Simulation summary

Si-I, interstitial Mn atom, charge +1, spin 2, about C3v symmetry, nucleus: Si with 4 Si at 2.34 to 2.35 Å, 4.81 Å from the atom with the most spin, mean of 3 alike | r2SCAN on HSE06 geometries (remark: the isotropic part lacks core polarization) | A_iso(²⁹Si) -4.32 MHz | ²⁹Si anisotropic HFCC A_aniso (A∥ = A_iso + 2A_aniso) -0.86 MHz